Computed values

3R-AgInO2; r2SCAN; shear modulus: 31.7 GPa; modulus of elasticity: 87.7 GPa; Poisson ratio: 0.38; density ρ: 7.17 g/cc; K: 122 GPa; elastic anisotropy (universal index): 6.2
Ta5Mo4Ni (P4/mmm); r2SCAN; shear modulus: 76.7 GPa; modulus of elasticity: 207 GPa; Poisson ratio: 0.35; density ρ: 13.8 g/cc; K: 233 GPa; elastic anisotropy (universal index): 0.58